InGaSe3 (space group No. 36) by r2SCAN and r2SCAN+rVV10 => static dielectric constant 12.2
Ge4Se3S (space group No. 2) by r2SCAN and r2SCAN+rVV10 => static dielectric constant 19.0
ZnNiP2O7 (space group No. 14) by r2SCAN+U and HSE06 => static dielectric constant 7.5
NaTiF4 (space group No. 60) by r2SCAN+U and HSE06 => static dielectric constant 6.5
AlAsO3 (aluminum arsenite) (space group No. 148) by r2SCAN and r2SCAN+rVV10 => static dielectric constant 7.0
Nd2Ru2O7 (space group Fd-3m) by PBEsol+U => static dielectric constant 20.3
SrB2O4 (space group Pbcn) by r2SCAN => static dielectric constant 6.3
CdBeSe2 (space group Cm) by r2SCAN => static dielectric constant 9.5
ZnC2S2O6F6 (zinc triflate) (space group No. 148) by r2SCAN and r2SCAN+rVV10 => static dielectric constant 3.9
K6MnTe4 (space group P63mc) by r2SCAN+rVV10 and HSE06 => static dielectric constant 6.7
Ag2ZnMnO4 (space group No. 10) by r2SCAN+U and HSE06 => static dielectric constant 11.8
BaSrTeS (space group No. 160) by r2SCAN and r2SCAN+rVV10 => static dielectric constant 11.5